Simulation summary

Task: estimate the HISS result for a Ga dangling bond (backed by three N) with Mg in place of the Ga near the interface of Al2SiO5 on GaN(0001) (0.8 Å into the GaN from its (0001) gallium-face interface with Al2SiO5 (interface 1)) (remark: one site in one model; shallow levels aren't counted).
Answer: sole stable charge state within the GaN band gap 0.00 e